Crystal; Symmetry; Case; experimental value; Theory; Remark; Result
CuBiSCl2; Cmcm; -1% uniaxial strain parallel to [100]; -; LDA; doubtful; hole effective mass (harmonic mean over directions) 0.994 mₑ
Tl2SnSe3; P-1; on the lattice of K2SnSe3; -; PBE; doubtful; hole effective mass (harmonic mean over directions) 0.469 mₑ
Zr2SiN4; Pm; -; -; LDA; doubtful; hole effective mass (harmonic mean over directions) 1.946 mₑ
Al4HfTiO10; Amm2; -2.4% biaxial strain in the (001) plane; -; PBEsol; -; "hole effective mass (harmonic mean over directions) 0.961 mₑ; strain energy per atom 15.23 meV atom⁻¹; average in-plane normal stress (+ tensile, − compressive) -9.472 GPa"
Pb6SeS5; C2/m; -1.5% biaxial strain in the (010) plane; -; GLLB-SC; -; hole effective mass (harmonic mean over directions) 0.170 mₑ
KScBr4; Cmmm; +4.5% shear, axes [001] and [100]; -; r2SCAN; -; hole effective mass (harmonic mean over directions) 2.575 mₑ
TiSiC2; R3m; (0001) in-plane biaxial strain of +2%; -; PBEsol; -; "hole effective mass (harmonic mean over directions) 1.362 mₑ; strain energy per atom 11.10 meV atom⁻¹; average in-plane normal stress (+ tensile, − compressive) 7.483 GPa"
SbPO5; C2/c; -; -; LDA; -; hole effective mass (harmonic mean over directions) 2.618 mₑ
zinc-blende AlP; -; +2.25% shear, axes [110] and [001]; -; r2SCAN; -; "hole effective mass (harmonic mean over directions) 0.384 mₑ; strain energy per atom 2.189 meV atom⁻¹; shear stress 1.522 GPa"
MgZn2Se3; Imm2; +4.5% uniaxial strain parallel to [001]; -; RPBE; -; "hole effective mass (harmonic mean over directions) 0.322 mₑ; strain energy per atom 6.468 meV atom⁻¹; applied uniaxial stress (σ > 0 for tension) 1.905 GPa"
cubic LaAlO3; -; +3.38% shear, axes [001] and [110]; -; WC; doubtful; hole effective mass (harmonic mean over directions) 0.928 mₑ
W2MoS6; -; 2D slab, ε_biax = -0.5% in plane; -; GFN1-xTB (tight binding); doubtful; hole effective mass (harmonic mean over directions) 0.779 mₑ
1T-HfS2; P-3m1; (0001) in-plane biaxial strain of +3%; -; LDA; -; "hole effective mass (harmonic mean over directions) 0.645 mₑ; strain energy per atom 18.67 meV atom⁻¹; average in-plane normal stress (+ tensile, − compressive) 4.740 GPa"
ordered Sn0.25Si0.75O2; Immm; -; -; PBE+D3; -; hole effective mass (harmonic mean over directions) 1.403 mₑ
ordered Si0.5Ge2.5N4; Pm; biaxially strained by +1.5% in the (001) plane, cell otherwise fixed; -; LDA; doubtful; "hole effective mass (harmonic mean over directions) 1.499 mₑ; strain energy per atom 7.314 meV atom⁻¹"
Ba2CaWO6; I4/m; (110) in-plane biaxial strain of +1.2%; -; PBEsol; doubtful; hole effective mass (harmonic mean over directions) 7.506 mₑ
ordered In0.75Ga0.25Se; P3m1; +1% strain along the [0001] axis, no transverse cell relaxation; -; PBE+D3(BJ); -; hole effective mass (harmonic mean over directions) 0.140 mₑ
GaAlO3; R3m; -1.6% biaxial strain in the (11-20) plane; -; PBE; -; "hole effective mass (harmonic mean over directions) 0.822 mₑ; strain energy per atom 5.171 meV atom⁻¹; average in-plane normal stress (+ tensile, − compressive) -5.270 GPa"
Mo2SSe3; P3m1; -1% biaxial strain in the (0001) plane; -; rSCAN; -; hole effective mass (harmonic mean over directions) 0.964 mₑ
H4MnO2BrCl; Cm; +0.5% uniaxial strain parallel to [010]; -; PBE; doubtful; hole effective mass (harmonic mean over directions) 2.051 mₑ
Bi3SbSeTe5; Pm; -; -; PBE+D3(BJ); doubtful: the gap is so narrow that the bands may be inverted; hole effective mass (harmonic mean over directions) 0.087 mₑ
24R-SiC; -; biaxially strained by +3% in the (0001) plane, cell otherwise fixed; SiC (6H, P63mc): hole mass = 1 m_e (p-type, Hall measurements); GFN1-xTB (tight binding); -; hole effective mass (harmonic mean over directions) 0.768 mₑ
ordered Ti0.5Zr0.5S2; P3m1; +1.5% uniaxial strain parallel to [11-20]; -; PBE+D3(BJ); doubtful: the gap is so narrow that the bands may be inverted; hole effective mass (harmonic mean over directions) 0.556 mₑ
SnGe3TeSe3; Pm; biaxially strained by +2.4% in the (001) plane, cell otherwise fixed; -; LDA; -; "hole effective mass (harmonic mean over directions) 0.371 mₑ; strain energy per atom 8.372 meV atom⁻¹; average in-plane normal stress (+ tensile, − compressive) 2.177 GPa"